[DFT-r2SCAN] amorphous InGaZnO4 (cooled at 3 K/ps), In atom (neighbours O at 2.05, 2.10, 2.15, 2.17 and 2.37 Å; nearest metal Ga at 3.03 Å; 4.1 Å from the defect) at an O vacancy holding one H (charge 0; as H on metal; the missing O was bonded to 1 In, 1 Ga and 1 Zn; nearest metals Zn at 1.7 Å, In at 2.0 Å, Ga at 2.4 Å, Ga at 3.4 Å and Ga at 3.6 Å) (remark: not checked against measurements; a learned potential made the glass; this method's Ga and In couplings were 30 to 70% too small in two measured radicals; the isotropic part lacks core polarization; this form is never the stable one in HSE06): isotropic ¹¹⁵In hyperfine coupling = 52.3 MHz, principal ¹¹⁵In hyperfine value (smallest in size) = 51.6 MHz, principal ¹¹⁵In hyperfine value (middle in size) = 51.9 MHz, principal ¹¹⁵In hyperfine value (largest in size) = 53.3 MHz
[DFT-r2SCAN] non-crystalline In–Ga–Zn oxide with [In]:[Ga]:[Zn] = 5:1:6, In atom (neighbours O at 2.08, 2.09, 2.18, 2.21 and 2.46 Å; nearest metal Zn at 2.99 Å; 2.4 Å from the defect) at an O vacancy (charge +1; the missing O was bonded to 4 In; nearest metals In at 1.7 Å, In at 2.2 Å, In at 2.3 Å, In at 2.4 Å and Zn at 3.7 Å) (remark: not checked against measurements; a learned potential made the glass; it may ionize in a larger cell; this method's Ga and In couplings were 30 to 70% too small in two measured radicals; the isotropic part lacks core polarization; this form is never the stable one in HSE06): isotropic ¹¹⁵In hyperfine coupling = 486 MHz, principal ¹¹⁵In hyperfine value (smallest in size) = 479 MHz, principal ¹¹⁵In hyperfine value (middle in size) = 482 MHz, principal ¹¹⁵In hyperfine value (largest in size) = 497 MHz
[DFT-r2SCAN] non-crystalline In–Ga–Zn oxide with [In]:[Ga]:[Zn] = 2:3:1, In atom (neighbours O at 2.01, 2.08 and 2.10 Å; nearest metal In at 3.16 Å; 1.67 Å from the defect) with the most spin in its sphere at an O vacancy (charge +1; the missing O was bonded to 3 In; nearest metals In at 1.7 Å, In at 2.2 Å, In at 2.3 Å, Ga at 3.1 Å and Zn at 3.4 Å) (remark: not checked against measurements; a learned potential made the glass; this method's Ga and In couplings were 30 to 70% too small in two measured radicals; the isotropic part lacks core polarization; this form is never the stable one in HSE06): isotropic ¹¹⁵In hyperfine coupling = 2831 MHz, principal ¹¹⁵In hyperfine value (smallest in size) = 2747 MHz, principal ¹¹⁵In hyperfine value (middle in size) = 2753 MHz, principal ¹¹⁵In hyperfine value (largest in size) = 2994 MHz
[LAK on r²SCAN geometries] non-crystalline In–Ga–Zn oxide with [In]:[Ga]:[Zn] = 3:2:1, In atom (neighbours O at 2.07, 2.09, 2.14, 2.14 and 2.23 Å; nearest metal Ga at 3.11 Å; 4.77 Å from the defect) at an O vacancy (charge +1; the missing O was bonded to 1 In, 1 Ga and 2 Zn; nearest metals Ga at 1.9 Å, Zn at 2.2 Å, Zn at 2.2 Å, In at 2.4 Å and In at 3.5 Å) (remark: not checked against measurements; a learned potential made the glass; it may ionize in a larger cell; the isotropic part lacks core polarization; this form is never the stable one in HSE06): isotropic ¹¹⁵In hyperfine coupling = 89.0 MHz, principal ¹¹⁵In hyperfine value (smallest in size) = 85.0 MHz, principal ¹¹⁵In hyperfine value (middle in size) = 85.0 MHz, principal ¹¹⁵In hyperfine value (largest in size) = 98.0 MHz